First-principles data

## La5Si2Te (space group Fmmm, no. 69), V_{Te}^{0}, 32-atom supercell
DFT-PBEsol results
mean outward shift of the defect site's first shell of neighbours: -0.064 Å
largest shift of a host atom: 0.575 Å

## In2Ga2S3Se3 (space group Cm, no. 8), V_{In}^{0} (5-fold site), 30-atom supercell
r²SCAN+D3(BJ) results
mean outward shift of the defect site's first shell of neighbours: -0.426 Å
largest shift of a host atom: 2.401 Å

## SrCaPb2Te4 (space group P2/m, no. 10), V_{Te}^{0} (next to 1 Ca, 3 Pb and 2 Sr), 32-atom supercell
DFT-r2SCAN results
mean outward shift of the defect site's first shell of neighbours: -0.105 Å
largest shift of a host atom: 0.415 Å

## Zr5Ge4 (space group P6_3/mcm, no. 193), V_{Ge}^{0} (8-fold site), 36-atom supercell
DFT-r2SCAN results
mean outward shift of the defect site's first shell of neighbours: -0.043 Å
largest shift of a host atom: 0.053 Å

## TaIrZn2 (space group I-4m2, no. 119), V_{Zn}^{0} (site 2 of 2), 32-atom supercell
DFT-r2SCAN results
mean outward shift of the defect site's first shell of neighbours: -0.051 Å
largest shift of a host atom: 0.166 Å

## V2Pd (space group Fd-3m), neutral V vacancy, 24-atom cell
DFT-r2SCAN results
mean outward shift of the defect site's first shell of neighbours: -0.185 Å
largest shift of a host atom: 0.208 Å

## Ta2Ru (space group Cmcm, no. 63), V_{Ta}^{0} (next to 4 Ru and 10 Ta), 36-atom supercell
DFT-r2SCAN results
mean outward shift of the defect site's first shell of neighbours: -0.034 Å
largest shift of a host atom: 0.090 Å

## YLuGe2O7 (space group C2, no. 5), V_{Ge}^{0}, 33-atom supercell
DFT-PBEsol results
mean outward shift of the defect site's first shell of neighbours: 0.248 Å
largest shift of a host atom: 0.851 Å

## Hf8C3N3S2 (space group P-3m1, no. 164), V_{N}^{0} (site 2 of 2), 48-atom supercell
DFT-r2SCAN results
mean outward shift of the defect site's first shell of neighbours: 0.039 Å
largest shift of a host atom: 0.061 Å

## Sr5Ga2Sn (space group Fmmm, no. 69), V_{Sr}^{0} (8-fold site), 32-atom supercell
DFT-r2SCAN results
mean outward shift of the defect site's first shell of neighbours: -0.135 Å
largest shift of a host atom: 0.723 Å

## Sc5CuS8 (space group F-43m, no. 216), V_{S}^{0} (next to 4 Sc), 28-atom supercell
DFT-r2SCAN results
mean outward shift of the defect site's first shell of neighbours: -0.080 Å
largest shift of a host atom: 0.289 Å

## NbMoN2 (space group Pmma, no. 51), V_{N}^{0} (next to 4 Mo and 2 Nb), 32-atom supercell
DFT-r2SCAN results
mean outward shift of the defect site's first shell of neighbours: 0.027 Å
largest shift of a host atom: 0.046 Å

## ordered CdS0.625Te0.375 (space group Cm, no. 8), V_{S}^{0} (site 2 of 5), 32-atom supercell
DFT-HSE06 results
mean outward shift of the defect site's first shell of neighbours: -0.068 Å
largest shift of a host atom: 0.707 Å

## AuAg14Zn (space group Amm2, no. 38), V_{Ag}^{0} (site 3 of 7), 32-atom supercell
DFT-r2SCAN results
mean outward shift of the defect site's first shell of neighbours: -0.032 Å
largest shift of a host atom: 0.055 Å

## Hf2MoGa5 (space group I4/mmm), neutral Mo vacancy, 32-atom cell
DFT-r2SCAN results
mean outward shift of the defect site's first shell of neighbours: 0.024 Å
largest shift of a host atom: 0.066 Å

## Ba2RuN2 (space group I4/mmm, no. 139), V_{Ba}^{0}, 25-atom supercell
DFT-r2SCAN results
mean outward shift of the defect site's first shell of neighbours: 0.275 Å
largest shift of a host atom: 0.712 Å

## TaWN (space group P31m, no. 157), V_{N}^{0} (site 1 of 2), 27-atom supercell
DFT-r2SCAN results
mean outward shift of the defect site's first shell of neighbours: -0.036 Å
largest shift of a host atom: 0.098 Å

## Mo5RuPtAl (space group Pmm2), neutral Ru vacancy, 32-atom cell
DFT-r2SCAN results
mean outward shift of the defect site's first shell of neighbours: -0.019 Å
largest shift of a host atom: 0.197 Å

## KIn5S8 (space group C2/m, no. 12), V_{In}^{0} (site 3 of 3), 28-atom supercell
DFT-PBEsol results
remark: doubtful: the cell, or its vacuum, may be too small for this result
mean outward shift of the defect site's first shell of neighbours: 0.270 Å
largest shift of a host atom: 1.119 Å

## Hf5Co2Au (space group I4/mcm, no. 140), Au_{Co}^{0}, 32-atom supercell
DFT-r2SCAN results
mean outward shift of the defect site's first shell of neighbours: 0.128 Å
largest shift of a host atom: 0.291 Å

## Ca3Mg4Ge4 (space group C2/m, no. 12), V_{Mg}^{0}, 33-atom supercell
DFT-r2SCAN results
mean outward shift of the defect site's first shell of neighbours: -0.023 Å
largest shift of a host atom: 0.482 Å

## ZrTi2AgN (space group P4/mmm, no. 123), V_{Ti}^{0}, 30-atom supercell
DFT-r2SCAN results
mean outward shift of the defect site's first shell of neighbours: -0.002 Å
largest shift of a host atom: 0.234 Å

## RhPd12Ag3 (space group P4/mmm, no. 123), V_{Ag}^{0} (site 2 of 2), 32-atom supercell
DFT-r2SCAN results
mean outward shift of the defect site's first shell of neighbours: -0.050 Å
largest shift of a host atom: 0.085 Å

## CsRbTe (space group P4/nmm, no. 129), V_{Rb}^{0}, 24-atom supercell
DFT-r2SCAN results
mean outward shift of the defect site's first shell of neighbours: 0.138 Å
largest shift of a host atom: 0.232 Å

## CrN2 (space group P6_3/mmc, no. 194), V_{N}^{0}, 54-atom supercell
DFT-r2SCAN results
mean outward shift of the defect site's first shell of neighbours: -0.036 Å
largest shift of a host atom: 0.050 Å

## YbCuAl2 (space group C2/m), neutral Al vacancy, 36-atom cell
DFT-PBEsol results
mean outward shift of the defect site's first shell of neighbours: -0.033 Å
largest shift of a host atom: 0.135 Å

## YAlSn2 (space group P4/mmm, no. 123), Al_{Sn}^{0}, 32-atom supercell
DFT-r2SCAN results
mean outward shift of the defect site's first shell of neighbours: -0.070 Å
largest shift of a host atom: 0.111 Å

## GaAl6PAs6 (space group R3m, no. 160), P_{Al}^{0} (site 5 of 6), 42-atom supercell
DFT-r2SCAN results
mean outward shift of the defect site's first shell of neighbours: 0.068 Å
largest shift of a host atom: 0.105 Å

## Sr2AgZn4Ga3 (space group P-4m2, no. 115), Ag_{Zn}^{0} (site 3 of 3), 30-atom supercell
DFT-r2SCAN results
mean outward shift of the defect site's first shell of neighbours: 0.117 Å
largest shift of a host atom: 0.215 Å

## Ag2Te3Mo3O16 (space group C2, no. 5), V_{O}^{0} (site 3 of 8), 24-atom supercell
DFT-r2SCAN results
mean outward shift of the defect site's first shell of neighbours: 0.177 Å
largest shift of a host atom: 1.605 Å

## Ru6CoCuAl8 (space group P4/mmm, no. 123), V_{Ru}^{0} (site 4 of 4), 32-atom supercell
DFT-r2SCAN results
mean outward shift of the defect site's first shell of neighbours: -0.009 Å
largest shift of a host atom: 0.056 Å

## La4BiAs2Te (space group P2/m, no. 10), V_{Bi}^{0}, 32-atom supercell
DFT-r2SCAN results
mean outward shift of the defect site's first shell of neighbours: 0.027 Å
largest shift of a host atom: 0.058 Å